Calculated properties

According to HSE06, Ba2SrCu3As3 (R32) (R32 order with 58% unlike pairs) (remark: doubtful: it includes the strain energy of another functional's geometry) has an energy per atom referenced to the R32-ordered phase with 67% unlike pairs of -1.377 meV per atom.